Simulation summary

* surface reaction N2H4(ads) → 2 NH2(ads) on Ru(0001) with 1.9 preadsorbed Cp ligands per nm², surface cell area 1.59 nm²: r2SCAN+rVV10//rev-vdW-DF2 (remark: the same calculation in rev-vdW-DF2 missed its lab check on clean surfaces' barriers; any barrier to entering the layer is left out) transition-state energy referenced to the vapor-phase reactant -1.04 eV